First-principles data

Q: What does r2SCAN ΔSCF on r2SCAN+rVV10 geometries give for a C atom (in C3H5O2; bonded to 3 H and C) of reacted EtCOOH (split into C3H5O2 (on Si) and H (on O)) on dried amorphous SiO2 surface with strained, exposed Si and a free OH density of 1.4 nm⁻² (at a coverage of 0.69/nm²) (remark: its lab check passed, but had no case like this; one small patch, and a learned potential made the glass; the surface is metastable, as it has a lower form; other products may be lower)?
A: The core-level C 1s binding energy (from the vacuum level of the adsorbate-free surface, calibrated to one measured line) is 291.19 eV.

Task: estimate the PBEsol ΔSCF on r2SCAN+rVV10 geometries result for a C atom (bonded to 3 H and N; one of 2 alike) of intact adsorbed 1,3-dimethylimidazol-2-ylidene on half-monolayer (2×1) phase of O in triply coordinated sites on Mo(110) (at a coverage of 0.89/nm²) (remark: its lab check passed, but had no case like this).
Answer: core-level C 1s binding energy (from the Fermi level, calibrated to one measured line) 286.07 eV

Task: estimate the r2SCAN ΔSCF on r2SCAN+rVV10 geometries result for a C atom (bonded to 3 F and C; C-F 1.33 to 1.35 Å, C-C 1.54 Å) of intact adsorbed hexafluoroacetylacetone (enol) on HfO2 (amorphous, 6.7 surface OH per nm²) (at a coverage of 0.84/nm²) (remark: its lab check passed, but had no case like this; one small patch, and a learned potential made the glass; at best metastable, as a reacted form is lower; a bond of the surface opens).
Answer: core-level C 1s binding energy (from the vacuum level of the adsorbate-free surface, calibrated to one measured line) 297.12 eV

Task: estimate the RPBE ΔSCF on r2SCAN+rVV10 geometries result for a C atom (bonded to 3 H and Al, and to Ru of the surface; one of 2 alike) of intact adsorbed AlMe2(OiPr) on clean Ru(0001) (at a coverage of 0.99/nm²) (remark: its lab check passed, but had no case like this; at best metastable, as a reacted form is lower).
Answer: core-level C 1s binding energy (from the Fermi level, calibrated to one measured line) 283.51 eV

Q: What does HSE06 ΔSCF on r2SCAN+rVV10 geometries give for a C atom (in CH3; bonded to 3 H, and to Si of the surface) of reacted InMe3 (split into C2H6ClIn (with Cl from the slab, with no bond to the surface) and CH3 (on Si)) on Si(100)-(2×1), with one Cl on each dimer atom (coverage 0.85 per nm²) (remark: its lab check passed, but had no case like this; other products may be lower)?
A: The core-level C 1s binding energy (from the vacuum level of the adsorbate-free surface, calibrated to one measured line) is 289.47 eV.

Task: estimate the r2SCAN ΔSCF on r2SCAN+rVV10 geometries result for a C atom (bonded to H and 2 C; one of 5 alike) of intact adsorbed benzaldehyde on Al2O3 (amorphous, 7.2 surface OH per nm²) (at a coverage of 0.90/nm²) (remark: its lab check passed, but had no case like this; one small patch, and a learned potential made the glass; the surface is metastable, as it has a lower form; less sure, as electrons probably drifted into a level that the hole pulls down).
Answer: core-level C 1s binding energy (from the vacuum level of the adsorbate-free surface, calibrated to one measured line) 290.69 eV